formula & space group & functional & result \\
\hline
FePt$_{4}$ & C2 & r²SCAN & net spin moment 0.98 μB per atom \\
F$_{12}$K$_{4}$Mn$_{3}$ & I4$_{1}$/amd & HSE & calculated minimum direct band gap 3.01 eV \\
Ni$_{6}$SbSc$_{12}$ & Im$\bar{3}$ & r²SCAN & atomic volume 19.3 Å3/atom \\
KMnH2BP2O9 & P2_1/c, No. 14 & r2SCAN+U & C$_{44}$ 27.3 GPa; C$_{55}$ 36.0 GPa; C$_{66}$ 22.6 GPa; C$_{15}$ -0.5 GPa; C$_{25}$ -4.5 GPa; C$_{35}$ -0.5 GPa \\
Co$_{3}$La$_{4}$RuSi$_{4}$ & P$\bar{4}$m2 & r²SCAN & average Bader volume of La 26.1 Å3; average Bader volume of Co 13.7 Å3; average Bader volume of Ru 18.7 Å3; average Bader volume of Si 20.5 Å3 \\
Ba$_{2}$CoGe$_{2}$O$_{7}$ & P$\bar{4}$2$_{1}$m & r2SCAN+U & energy offset ΔE to the next same-spin valence band 0.38 eV \\
La$_{2}$(C$_{4}$O$_{4}$)(SO$_{4}$)$_{2}$·4H$_{2}$O & P2$_{1}$/c & r2SCAN+rVV10 & B$_{0}$ 48 GPa \\
Cu$_{2}$RhS$_{2}$Se & C2/m & r²SCAN & (ρλ)_max (worst transport axis) 130 ×10⁻¹⁶ Ω m² \\
Y5PtS4 & I4/mmm & r²SCAN & shear modulus 46.1 GPa; E-modulus 118 GPa; Poisson's ratio (μ) 0.28; crystal density 5.81 g/cm3; incompressibility K 87.7 GPa; universal elastic anisotropy index 1.0 \\
AuGeInS$_{3}$ & Cmcm & r²SCAN & pressure coefficient of the band gap dE_g/dP -80.3 meV/GPa; calculated ∂E$_{g}$/∂(ln V) 3.77 eV; calculated direct band gap deformation potential ∂E$_{g}$,dir/∂ln V 3.68 eV; incompressibility K 46.9 GPa \\
Pt$_{12}$Sn$_{3}$Ta & P4/mmm & r²SCAN & Ta 5d orbital occupancy per atom 3.7; tantalum 5d band centre (filled states only, Fermi level at zero) -4.74 eV; Pt 5d orbital occupancy per atom 9.0; platinum 5d band centre (filled states only, Fermi level at zero) -3.96 eV; Sn 5s orbital occupancy per atom 1.4; tin 5s band centre (filled states only, Fermi level at zero) -8.73 eV \\
Rh2O2F3 & C2/c & r²SCAN & shear modulus 61.8 GPa; E-modulus 161 GPa; Poisson's ratio (μ) 0.30; crystal density 6.37 g/cm3; incompressibility K 137 GPa; universal elastic anisotropy index 1.3 \\
Co$_{2}$CuNi$_{4}$ & R$\bar{3}$m & r²SCAN & C$_{11}$ 394 GPa; C$_{12}$ 149 GPa; C$_{13}$ 109 GPa; C$_{33}$ 383 GPa; C$_{44}$ 71.7 GPa; C$_{14}$ 39.0 GPa \\
La3Fe13B2 & P6/mmm & r²SCAN & minimum Fe–B interatomic distance 2.13 Å; nearest-neighbour Fe–Fe distance 2.52 Å; minimum La–Fe interatomic distance 3.01 Å \\
BaCoZnGa2 & P4/mmm & r²SCAN & fractional change in magnetic moment per fractional change in volume 2.23; incompressibility K 67.6 GPa \\
SrRu3O9 & P21/m & r²SCAN & 4d-projected local density of states at the Fermi level per eV per strontium atom 0.023; 4d-projected local density of states at the Fermi level per eV per ruthenium atom 0.66; 2p-projected local density of states at the Fermi level per eV per oxygen atom 0.32 \\
AuGa$_{2}$PtY & P4/nmm & r²SCAN & (ρλ)_max (worst transport axis) 31.9 ×10⁻¹⁶ Ω m² \\
Rb2CrU2Se6 & C2/m & r2SCAN+rVV10 & magnitude of C$_{Q}$(Cr) 2.73 MHz; position of the highest-frequency peak in the chromium NQR spectrum 1.36 MHz \\
B$_{3}$BaCsO$_{6}$ & P321 & r2SCAN shifted to the HSE06 gap & threshold energy for direct absorption of 1 per micrometer 6.89 eV; calculated absorption onset relative to the band gap 1.23 eV; threshold energy for direct absorption of 10 per micrometer 8.03 eV; direct contribution to the absorption coefficient at 589 nm 0.00 per μm; η$_{max}$ of an ideal 0.5 μm thick solar cell (direct transitions only) 0.0 % \\
TiPd2 & I4/mmm & r²SCAN & 3d-projected local density of states at the Fermi level per eV per titanium atom 0.97; 4d-projected local density of states at the Fermi level per eV per palladium atom 0.19 \\
AlPt$_{2}$SbZr$_{2}$ & I$\bar{4}$2d & r²SCAN & C$_{11}$ 223 GPa; C$_{12}$ 107 GPa; C$_{13}$ 105 GPa; C$_{33}$ 220 GPa; C$_{44}$ 74.3 GPa; C$_{66}$ 73.8 GPa \\
Ag$_{2}$Ga$_{2}$Sr$_{5}$ & Cmce & r²SCAN & nearest-neighbour Ga–Ga distance 2.55 Å; minimum Sr–Ag interatomic distance 3.28 Å; minimum Sr–Ga interatomic distance 3.33 Å \\
C$_{7}$H$_{9}$FN$_{2}$O$_{2}$ & P$\bar{1}$ & r2SCAN+rVV10 & energy above the convex hull 249 meV atom⁻¹; cohesive energy 4.71 eV per atom; crystal density 1.56 g/cm3 \\
Mn$_{2}$Se$_{4}$Si olivine & - & r²SCAN & net spin moment 0.00 μB per atom \\